{"formula": "hexagonal lanthanum oxide", "case": "strontium–vacancy complex (Sr_La–Va_O), charge +1, on the O site with 4 La at 2.37 to 2.45 Å, atom: Sr with 6 O at 2.44 to 2.68 Å, part of the defect", "xc": "PBEsol ΔSCF on r²SCAN geometries", "remark": "such values missed their lab check, which had only other elements", "Sr 3d XPS chemical shift vs. Sr on the La site (q = -1) [eV]": 0.20}
{"formula": "ordered Hf0.5Zr0.5O2", "sg": "P-1", "case": "rhodium-for-zirconium substitution (Rh_Zr), an ordered alloy", "xc": "r²SCAN", "remark": "this charge state isn't settled", "d_NN(Rh–O) at q = +4 [Å]": 1.88, "off-center displacement of Rh (charge state +4) [Å]": 0.45}
{"formula": "amorphous In-Ga-Zn-O (In:Ga:Zn = 4:1:1)", "case": "metal with a share of the trapped electrons at an O vacancy holding one H (charge -1; with two electrons trapped on metals)", "xc": "r²SCAN ΔSCF", "remark": "not checked against measurements; a learned potential made the glass; without the cell's charged background, about 0.2 eV higher per unit of positive charge; most sites may ionize in a larger cell; some sites aren't minima in HSE06; some sites include a lasting rearrangement of the glass; most sites are probably less stable than at charge +1", "average Ga 2p binding energy shift for 9 sites occupied by Ga, with respect to the Ga average in the defect-free film [eV]": -0.38, "Ga 2p CLS (min. of 9 Ga sites, site BE minus average Ga BE in the defect-free film) [eV]": -0.64, "highest gallium 2p binding-energy shift among the 9 sites occupied by gallium, with that element's mean in the defect-free film taken as zero [eV]": -0.02, "average In 3d binding energy shift for 33 sites occupied by In, with respect to the In average in the defect-free film [eV]": -0.27, "In 3d CLS (min. of 33 In sites, site BE minus average In BE in the defect-free film) [eV]": -0.79, "highest indium 3d binding-energy shift among the 33 sites occupied by indium, with that element's mean in the defect-free film taken as zero [eV]": 0.24}
{"formula": "Al(N(CH3)2)3 adsorbed on Al/Sc-terminated Al3Sc(111) precovered with 5.4 I per nm²", "case": "2.03 nm² cell", "xc": "rev-vdW-DF2", "remark": "this method missed its lab check on clean surfaces; the surface itself rearranges", "adsorption energy (negative values indicate binding) [eV]": -0.85}
{"formula": "AlN(10-10) (clean surface)", "case": "C atom (bonded to 3 H and Si; one of 6 alike) of intact adsorbed SiMe3(NHSiMe3), coverage 0.59 per nm²", "xc": "r²SCAN on r²SCAN+rVV10 geometries", "remark": "at best metastable, as a reacted form is lower", "Bader atomic charge q(C) in the electronic ground state [e]": -0.74, "final-state partial charge on C from Bader analysis, including the charge of the core hole [e]": -1.41, "extra electrons in the adsorbate's Bader volumes with the core hole relative to the ground state (overestimate of charge transfer)": 0.13, "highest minus lowest initial-state C 1s core-level shift (CLS) among like atoms [eV]": 0.66}
{"formula": "polar orthorhombic (Pca21) Hf0.5Zr0.5O2 with Ge on 6.25% of the cation sites and Ti on 6.25% of the cation sites", "case": "stress-free, one quasi-random Hf14Zr14Ge2Ti2O64 cell", "xc": "HSE06 on r²SCAN+rVV10 geometries", "remark": "not checked against measurements", "calculated bandgap energy (counting any defect levels) [eV]": 4.7}
{"formula": "amorphous In-Ga-Zn-O (In:Ga:Zn = 2:1:3)", "case": "Zn atom (bonded to 4 O; 3.09 Å from the defect) at two interstitial H from a split H2 (charge 0; as one H on metal and a hydroxyl; the metals nearest to either H are Zn at 1.7 Å, Zn at 1.8 Å, Zn at 2.2 Å, In at 2.6 Å and In at 2.8 Å)", "xc": "r²SCAN", "remark": "such values missed their lab check; a learned potential made the glass", "⁶⁷Zn quadrupole coupling C_Q (eQV_zz/h) [MHz]": -19.5, "electric field gradient asymmetry parameter": 0.86}
{"formula": "4H-silicon carbide", "case": "ruthenium at an interstitial site (Ru_i), net spin 1 μB at charge +1 and 0 μB at charge 0, in a metastable form at charge +1", "xc": "HISS", "remark": "one charge is never the lowest (negative U); this method missed its lab check", "(0/+1) defect level above the top of the valence band [eV]": 1.87, "(0/+1) defect level below the bottom of the conduction band [eV]": 1.81}
{"formula": "reaction Al(Me-amd)I* → AlI* + Me-amd* on Al/Cu-terminated θ-CuAl2(101)", "case": "Me-amd: N,N'-dimethylacetamidinate", "xc": "rev-vdW-DF2", "remark": "this method missed its lab check", "activation energy from the adsorbed reactant [eV]": 0.77}
{"formula": "a-Si:H with 10 at.% H (H12Si108 model)", "case": "one Xe atom, at one cell's lowest site, centred 2.82 Å from the nearest atom of the undisturbed glass, closest contact Xe to Si 3.05 Å", "xc": "r²SCAN+rVV10", "remark": "not checked against measurements; a learned potential made the glass", "binding energy of the dissolved species in the host (free gas as zero, negative if bound) [eV]": 1.45, "E_sol(with ZPE) − E_sol(without ZPE) [eV]": 0.02}
{"formula": "GaN(0001), with three F for every four top Ga atoms, after adsorbing 5.7 HF per nm²", "case": "1.05 nm² cell", "xc": "r²SCAN+rVV10", "remark": "a rebuilt layer, which a real surface needn't reach; the polar slab has an unscreened field", "mean net atomic charge (Bader) before modification, surface F that gains 1 added H neighbours [e]": -0.76, "q_F from Bader analysis, averaged over surface F with 1 bonded added H, after modification [e]": -0.74, "d_bb(F–Ga), mean over intact back bonds, before modification, surface F bonded to 1 added H [Å]": 1.956, "d_bb(F–Ga), mean over intact back bonds, after modification, surface F bonded to 1 added H [Å]": 1.930}
{"formula": "indium phosphide (InP)", "sg": "F-43m", "case": "C_In substitutional defect at a 30° Shockley partial with In core, Burgers vector 1/6⟨112⟩, line along ⟨110⟩, glide plane (111), core structure: glide set, with its core atoms paired along the line, one defect per 16.7 Å of line", "xc": "r²SCAN", "remark": "not checked against measurements; includes the potential of a charged line, which depends on the cell", "Fermi level above the bulk VBM at which the defect at the core changes between charge states +1 and 0 [eV]": 0.90}
{"formula": "tetragonal rutile tin dioxide", "case": "fluorine–indium complex (F_O–In_Sn), charge +1, spin 1/2, about Cs symmetry, nucleus: In with 5 O at 2.06 to 2.29 Å and 1 F at 2.32 Å, part of the defect, 2.29 Å from the atom with the most spin", "xc": "HSE", "remark": "the isotropic part lacks core polarization", "isotropic part of the ¹¹⁵In hyperfine interaction [MHz]": -51.6, "axial component of the ¹¹⁵In hyperfine tensor, (A∥ − a_iso)/2 [MHz]": -1.94}
{"formula": "transition state of the gas-phase protolysis Pt(CH3)2(cod) + HBr → Pt(CH3)(cod)Br + CH4", "case": "singlet path; cod: 1,5-cyclooctadiene", "xc": "ωB97X-D3(BJ)", "forming H–C bond length [Å]": 1.42, "MBO of the forming H–C bond": 0.37}
{"formula": "monoclinic hafnium oxide", "case": "lutetium–tantalum complex (Lu_Hf–Ta_Hf), charge -1, spin 1/2, about C1 symmetry, nucleus: Hf with 7 O at 2.01 to 2.27 Å, 3.39 Å from the atom with the most spin", "xc": "DD-PBE0 on HSE06 geometries", "remark": "hardly checked against measurements for such a metal; the isotropic part lacks core polarization", "¹⁷⁷Hf isotropic hyperfine parameter a_iso [MHz]": 4.64, "dipolar ¹⁷⁷Hf hyperfine coupling constant T (A∥ = a_iso + 2T) [MHz]": 0.60}
{"formula": "grain boundary diffusion of N in bcc Mo along the Σ5(210)[001] symmetric tilt boundary", "xc": "r²SCAN", "remark": "this method missed its lab check", "E_m(N_i) along [1-20] [eV]": 1.75}
{"formula": "a-InGaO (In:Ga = 1:5)", "case": "O atom (bonded to 1 In and 2 Ga; 2.68 Å from the defect) at an O vacancy (charge +2; the missing O was bonded to 3 Ga; nearest metals Ga at 2.1 Å, Ga at 2.3 Å, Ga at 2.7 Å, Ga at 2.7 Å and Ga at 3.8 Å)", "xc": "HSE06 on r²SCAN geometries", "remark": "such values missed their lab check; a learned potential made the glass", "¹⁷O quadrupole coupling C_Q (eQV_zz/h) [MHz]": 4.80}
{"formula": "monolayer SnSiTe2 in the SnS structure, Si and Te on top, Sn and Te at the bottom", "case": "uniform polarization reversal at fixed lattice, s is the path length over all atoms", "xc": "r²SCAN+rVV10", "remark": "not checked against measurements", "metal polar displacement (armchair, s = 0.12 Å) [Å]": 0.35, "metal polar displacement (armchair, s = 0.23 Å) [Å]": 0.29, "metal polar displacement (armchair, s = 0.37 Å) [Å]": 0.18, "metal polar displacement (armchair, s = 0.47 Å) [Å]": 0.10, "metal polar displacement (armchair, s = 0.59 Å) [Å]": 0.00, "metal polar displacement (armchair, s = 0.73 Å) [Å]": -0.13}
{"formula": "interstitial W in amorphous Si3N4", "case": "charge +2, Fermi level at mid-gap, mean over cells' lowest sites", "xc": "HSE06 on r²SCAN geometries", "remark": "not checked against measurements; a learned potential made the glass; the guest binds to a flaw of the glass in some cells; the glass settled further in some cells", "solution energy relative to a free tungsten atom [eV]": -4.01}
{"formula": "the reaction SiIOCH(CH3)2* → SiOCH(CH3)2* + I* on Si/Ti-terminated C54-TiSi2(131) (axes a < b < c)", "xc": "optB88-vdW//rev-vdW-DF2", "remark": "not checked against measurements", "energy of reaction with all species adsorbed separately [eV]": -0.42}
{"formula": "initially bare wurtzite ZnO(10-10), after adsorbing 11.9 H per nm²", "case": "reaction 1/2 H2(g) → H(surface), 1.34 nm² cell", "xc": "HSE06//r²SCAN+rVV10", "remark": "not checked against measurements; a rebuilt layer, which a real surface needn't reach", "average reaction energy from zero to this coverage [eV]": -0.33, "incremental reaction energy, averaged from 8.9 per nm² up to this coverage [eV]": -0.38}
{"formula": "zinc-blende GaP", "sg": "F-43m", "case": "Te on P's site next to interstitial H, charge 0, C3v symmetry, local vibrational mode: the highest of 2, mainly a stretch of Ga-H", "xc": "RPBE at r²SCAN's lattice", "remark": "the cell may be too small", "harmonic wavenumber for a supercell of 64 lattice sites with single-k-point sampling [cm⁻¹]": 1570}
{"formula": "tetragonal HfO2:Sc,V (P42/nmc, 9.38% Sc and 9.38% V relative to all cations)", "case": "stress-free, one quasi-random Hf26Sc3V3O64 cell", "xc": "r²SCAN+rVV10", "remark": "the tetragonal cell is distorted, and is tetragonal only on average", "effective CN of Sc": 6.1, "mean bond length of scandium atoms [Å]": 2.131, "effective CN of Hf": 6.4, "mean bond length of hafnium atoms [Å]": 2.123, "effective CN of V": 4.0, "mean bond length of vanadium atoms [Å]": 1.750}
{"formula": "the reaction SiBr3* → SiBr2* + Br* on Si-terminated Mo5Si3(110)", "xc": "r²SCAN+rVV10//rev-vdW-DF2", "remark": "not checked against measurements", "energy of reaction with all species adsorbed separately [eV]": -1.21}
{"formula": "alpha-aluminum fluoride", "case": "platinum at an interstitial site (Pt_i)", "xc": "r²SCAN", "remark": "the guest may have taken a host atom's site; this charge state isn't settled", "d_NN(Pt–F) at q = +4 [Å]": 1.92, "d_NN(Pt–F) at q = +3 [Å]": 1.95}
{"formula": "a-InGaO (In:Ga = 2:1)", "case": "In atom (bonded to 5 O; 3.86 Å from the defect) at an O vacancy (charge 0; the missing O was bonded to 2 In and 1 Ga; nearest metals In at 1.9 Å, In at 2.1 Å, Ga at 2.2 Å, In at 3.6 Å and In at 3.6 Å)", "xc": "r²SCAN", "remark": "not checked against measurements; a learned potential made the glass; it may ionize in a larger cell; with the core hole its sign may differ", "In 1s XPS binding energy shift (initial-state approximation) referenced to the mean of all In sites in the defect-free film [eV]": -0.38, "initial-state ΔBE(In 1s) vs. the same atom without the defect [eV]": -0.01}
{"formula": "gaseous ZnMe(SiH3)", "case": "name: methyl(silyl)zinc", "xc": "binary-encounter-Bethe (BEB) theory on Hartree-Fock orbitals with an ωB97M-V threshold", "remark": "this method missed its lab check", "peak electron-impact TICS [Å²]": 10.5}
{"formula": "α-cristobalite SiO2(101) with 4.9 single silanols per nm²", "case": "reaction Ge-O-H* + SiH(NMe2)3 → Ge-O-SiH(NMe2)2* + HNMe2 (next cycle's ligand exchange; following O-H* + GeCl4 → O-GeCl3* + HCl and then O-GeCl3* + H2O → O-GeCl2(OH)* + HCl and then O-GeCl2(OH)* + H2O → O-GeCl(OH)2* + HCl and then O-GeCl(OH)2* + H2O → O-Ge(OH)3* + HCl; the grafted Ge is bonded to one O of the surface), 1.63 nm² cell", "xc": "HSE06-D3(BJ)//r²SCAN+rVV10", "remark": "r2SCAN+rVV10 missed its lab check on barriers; a higher saddle may lie on the way; a lower path may exist", "forward barrier from the adsorbed state [eV]": 0.76, "saddle-point energy relative to the reactant asymptote [eV]": -0.43, "back-reaction barrier from the surface-bound products [eV]": 1.14, "overall kinetic barrier (largest E_later − E_earlier over all pairs of states, counting desorption) [eV]": 0.76}
{"formula": "SiHCl3* ⟶ SiCl3* + H* on a 20.2 nm⁻² Rh-precovered, Si-terminated RhSi(011) surface (MnP type, b < a < c)", "case": "1.58 nm² cell", "xc": "harmonic transition-state theory on r²SCAN+rVV10//rev-vdW-DF2", "remark": "the same calculation in rev-vdW-DF2 missed its lab check on clean surfaces' barriers; an adsorbed state may be short-lived; it may split as it lands; the path may rise further; only an estimate, as no saddle converged; may be too fast, as any rise to the separated fragments isn't counted; further bonds break past the saddle", "log10 k_f(200 °C) in s⁻¹": 10.5, "log10 k_f(300 °C) in s⁻¹": 10.9, "log10 k_f(400 °C) in s⁻¹": 11.1}
{"formula": "B_Si substitutional defect at the coincidence-site interface of tetragonal-phase MoSi2(110) and N-terminated WC-structured TaN(0001)", "case": "one solute atom per 0.71 nm², matched at 4:9 surface cells, rotated by 0.1°, TaN strained by 2.8% and 2.5%", "xc": "r²SCAN", "remark": "this method missed its lab check; an idealized interface, with no sites tried inside the TaN; the host has moments that may be an artifact; the fracture surfaces are metastable", "change in ideal work of separation per segregant atom, Rice-Wang thermodynamic model, segregant on the MoSi2 fracture surface (negative if embrittling) [eV]": -0.30, "solute effect on work of separation, ΔW_sep per unit area, solute on the MoSi2 cleavage surface [J/m^2]": -0.07}
{"formula": "h-boron nitride", "case": "vacant boron site (Va_B), net spin 2 μB at charge -1 and 1 μB at charge -2", "xc": "HISS", "remark": "one vibration describes it poorly; such values missed their lab check", "Huang–Rhys factor in charge state -1, starting from the geometry of charge state -2": 47, "effective vibrational quantum ħΩ at charge -1 along the generalized coordinate Q between charge states -1 and -2 [meV]": 29, "Huang–Rhys factor in charge state -2, starting from the geometry of charge state -1": 9.6, "effective vibrational quantum ħΩ at charge -2 along the generalized coordinate Q between charge states -1 and -2 [meV]": 82, "full width at half maximum of the emission band at 0 K for hole capture at charge -2 [eV]": 0.38}
{"formula": "α-phase MoO3(010), bare", "case": "recoil ejection of O from the surface, kick along the outward normal to the O atom, which has 2 O-Mo bonds to the surface and lies 1.95 Å below the highest atom, 1.29 nm² cell at 0 K", "xc": "r²SCAN molecular dynamics", "remark": "not checked against measurements", "min. recoil energy required for ejection [eV]": 10.1, "recoil threshold in units of the frozen-atom removal energy": 1.40}